DFT results

| compound | case | theory | remark | activation energy of the vacancy hop relative to Ru's own (barrier difference less binding) [eV] |
|---|---|---|---|---|
| substitutional vanadium on an ruthenium site in a-Ru$_{50}$Zr$_{50}$ | mean over sites | PBEsol on r²SCAN geometries | the same calculation in r2SCAN missed its lab check; a learned potential made the glass; some hops end in hardly any well; some hops differ from the host atom's; sites were chosen for an easy hop of the host's atom | 0.61 |
| substitutional vanadium on an ruthenium site in a-Ru$_{70}$Ta$_{30}$ | mean over sites | r2SCAN | this method missed its lab check; a learned potential made the glass; sites were chosen for an easy hop of the host's atom | -0.30 |